| compound | space group | theory | result |
|---|---|---|---|
| MnFe3PtB4 | #105 | r2SCAN | largest atomic moment 2.41 μB; lead of parallel spins over the best other order -21 meV per magnetic atom |
| ZrMnFe | #115 | r2SCAN | largest atomic moment 2.90 μB; magnetisation 0.00 T; size of the spin polarisation at Fermi level 0.00 %; lead of parallel spins over the best other order -36 meV per magnetic atom |